Ge-Si bond oxidation in an aqueous medium with H2O2 as the oxidizing agent (SiGe represented by a Ge(GeH3)(SiH3)(OH)-SiH3 cluster), reactants plus 3 explicit H2O, etchant conc. 1 M, multistep oxidative route
functional: ωB97M-V/SMD//B3LYP-D4
remark: this method missed its lab check; the change with temperature is unreliable; ωB97M-V's barriers for Ge and SiGe are far above those from measured etch rates
overall free-energy barrier ΔG‡ (80 °C, largest climb from the reactants or any earlier minimum): 97.0 kJ mol⁻¹
log10 of the pseudo-first-order Eyring rate constant per bond in s⁻¹ at 80 °C and 1 mol/L etchant: -1.5

short-circuited capacitor of tetragonal P4mm PbTiO3(001) with TiN(001) electrodes, 16 cation planes thick, ending in TiO2 below and PbO above, rock-salt TiN strained to fit the film, abrupt single-domain model, polarized toward the top interface
functional: LDA on r2SCAN+rVV10 geometries
remark: not checked against measurements; the electrode is strained by up to 8.1%; sensitive to the k-mesh; carriers spilled into the film in r2SCAN+rVV10, so barriers and fields reflect a pinned band edge, not the interface
out-of-plane electric field Ez inside the film (negative if antiparallel to P): -0.6 MV/cm

4-layer stack of H-MoTe2 in AbA CaC AcA CaC stacking, anion positions in capital letters, lowest atomic plane first
functional: rev-vdW-DF2
remark: not checked against measurements
perpendicular separation of neighbouring atomic planes across the gap between layers 1 and 2 from the bottom: 3.445 Å
perpendicular separation of neighbouring atomic planes across the gap between layers 2 and 3 from the bottom: 3.409 Å
perpendicular separation of neighbouring atomic planes across the gap between layers 3 and 4 from the bottom: 3.405 Å

reaction Ti(N(CH3)2)3* → Ti(N(CH3)2)2* + N(CH3)2* on Si-terminated C54-TiSi2(111)
functional: rev-vdW-DF2
remark: this method puts whole depositions too far uphill
ΔrE for separately adsorbed species: -0.34 eV

Si(111):H with one H on every top-layer Si atom, plus 3.5 adsorbed H per nm², reaction H(g) → H(surface), 1.15 nm^2 surface supercell
functional: rev-vdW-DF2//r2SCAN+rVV10
remark: r2SCAN+rVV10 missed its lab check on metals; a rebuilt layer, which a real surface needn't reach
mean reaction energy between zero coverage and this coverage: -2.16 eV

hexagonal aluminium nitride (AlN) (space group P63mc, No. 186), PKA on the Al sublattice, B4 (wurtzite) structure, knock-on atom with 4 bonds to N, 192-atom box at 0 K, impulse tilted about 3° from one bond and directed towards its other end, 3° from aiming at a first neighbour, at 108° to the c axis, N atom at forward distance 1.9 Å and lateral offset 0.1 Å, one simulation with 20.6 eV initial kinetic energy
functional: DFT (r2SCAN)
remark: not checked against measurements
excess potential energy ΔE_pot over the pristine lattice at the trajectory's highest-energy snapshot: 15.93 eV

H interstitial in amorphous In-Zn-O (In:Zn = 1:3), 153-atom cell, configuration 7
functional: HSE06 (relaxed in HSE06) + transition-state theory with r2SCAN prefactors
remark: a learned potential made the glass; the activation energy is too high, to judge by measurements; the highest saddle's energy is only estimated
common logarithm of the defect's diffusion coefficient in cm² s⁻¹, charge state +1, 100 °C: -18.1
common logarithm of the defect's diffusion coefficient in cm² s⁻¹, charge state +1, 200 °C: -14.3
common logarithm of the defect's diffusion coefficient in cm² s⁻¹, charge state +1, 300 °C: -11.9
common logarithm of the defect's diffusion coefficient in cm² s⁻¹, charge state +1, 400 °C: -10.2

dissociative (e,2e) reaction of gas-phase InHF2 leading to neutral InF2 and the H⁺ ion
functional: ωB97M-V//ωB97X-D3(BJ)
remark: not checked against measurements
thermodynamic energy threshold E_thr at 0 K: 16.39 eV

reaction TiCl* + H* → Ti* + HCl* on Si-terminated TiSi(210) (axes b < c < a)
functional: optB88-vdW//rev-vdW-DF2
remark: the same calculation in rev-vdW-DF2 missed its lab check; no saddle was found on the path
E_max(proposed path) − ΣE(separately adsorbed reactants): 2.48 eV

amorphous InGaZnO4 of low density (5.53 g/cm³), O atom (bonded to 3 Ga; 2.68 Å from the defect) at an O vacancy holding one H (charge -1; as H on metal; the missing O was bonded to 1 In, 1 Ga and 2 Zn; nearest metals Ga at 1.9 Å, Zn at 2.0 Å, In at 2.2 Å, Zn at 2.7 Å and Ga at 3.5 Å)
functional: DFT (r2SCAN)
remark: such values missed their lab check; a learned potential made the glass; it may ionize in a larger cell; metals trap two of the electrons, and in HSE06 such forms are almost never as stable as charge +1
¹⁷O quadrupole coupling C_Q (eQV_zz/h): 5.15 MHz
EFG asymmetry parameter η: 0.29

organosilicate glass (SiCOH) with two methyl groups to three Si (modelled as Si27C18O45H54), reaction Si-O + CH3OH → Si-OCH3 + H-O of one molecule with one Si-O bond, at one 1.62 Å bond picked as typical, with the attacked Si bonded to 4 O, and the leaving O to 2 Si at an angle of 145° to the bond
functional: r2SCAN on r2SCAN+rVV10 geometries
remark: not checked against measurements; the glass is a bond-switching model
reactant complex energy with respect to the isolated molecule and the empty glass: -0.24 eV

Ga-doped wurtzite Al0.75Sc0.25N with Ga on 16.7% of cation sites, relaxed lattice parameters and positions (zero stress), one Al28Sc12Ga8N48 SQS, no configurational averaging
functional: DFT (PBEsol)
longitudinal sound velocity v33^D: 8.52 km/s